Computed values

Ru3GaGe2 (P6/mmm), ordered P6/mmm structure with 30% unlike-atom pairs
functional: r2SCAN+SOC
remark: doubtful: it includes the strain energy of another functional's geometry
ΔE relative to the P6/mmm ordered structure (60% unlike pairs): 86.98 meV atom⁻¹